DFT results

| crystal | symmetry | case | theory | result |
|---|---|---|---|---|
| orthorhombic Mn$_2$NiSn$_3$ | Cmmm | - | PBEsol | bulk modulus B$_0$ 116 GPa |
| trigonal Ca$_2$TeF$_2$ | P$\bar{3}$m1 | (11$\bar{2}$0) biaxial strain, ε = -1.5% | DD-r2SCANH | computed min. direct gap 3.317 eV |